DFT results

compound, space group, system, theory, theoretical bandgap energy [eV]
Na2InSbBr6, R3, -, MS2, 2.05
trigonal AlGa3P4, P3m1, sheared by +5.4% between the [0001] and [1-100] axes, r2SCAN, 1.55
rhombohedral GaSb3Se4Te2, R3m, -, r²SCAN+rVV10, 0.00
palmierite-type Ba3Nb2O8, -, "-2.4% biaxial strain parallel to (0001), zero out-of-plane strain", HSE06, 6.27